rVV10 predicts that Ta8SbS15 (P3m1) has a density of states within about 0.4 eV of the Fermi level of 0.658 states/eV per atom.
vdW-DF-cx predicts that a slab model of the (001) surface of VPd (about 12 Å thick, with Ag for the outermost Pd) (remark: doubtful) has a density of states within about 0.2 eV of the Fermi level of 1.210 states/eV per atom.
HSE06 predicts that the (110) surface of Zr4CN3 (P4/mmm) (6.9 Å film) (remark: doubtful: it includes the strain energy of another functional's geometry) has a surface energy of 1.55 J/m².
r²SCAN+rVV10 gives SrMgGe3 (110) (#63) (8.5 Å film) a work function of 2.98 eV.
PBEsol gives Ba4Zn2In (#166) a formation energy of -0.17 eV per atom.
HSE06 predicts that YScIn2N4 (#99) has an electron effective mass of 0.34 electron masses.
r²SCAN predicts that BaCoGa4 (#51) has a lattice constant a of 7.745 Å, a lattice constant b of 3.999 Å and a lattice constant c of 7.777 Å.
r²SCAN gives Ag2InGaSeTe3 (P1) a mean distance from In to its 4 nearest neighbours of 2.766 Å.